First-principles data

compound, symmetry, method, shear elastic modulus [GPa], E [GPa]
orthorhombic Au₃Ca₂Y, Cmcm, r²SCAN+rVV10, 20, 55
orthorhombic Ca₃H₂Sn, Cmcm, r2SCAN meta-GGA, 28, 67
tetragonal strontium squarate, I4/mcm, r²SCAN+rVV10, 31, 80
type-I clathrate K₄Si₂₃, -, r2SCAN meta-GGA, 60, 144
arsenopyrite-type RuSbTe, P21/c, r²SCAN+rVV10, 80, 196
tetragonal FeO₆Sb₂, P4₂/mnm, r2SCAN meta-GGA, 97, 250
MgGa2, P6/mmm, r2SCAN meta-GGA, 13, 36
FeB-type CuY, Pnma, r²SCAN+rVV10, 27, 71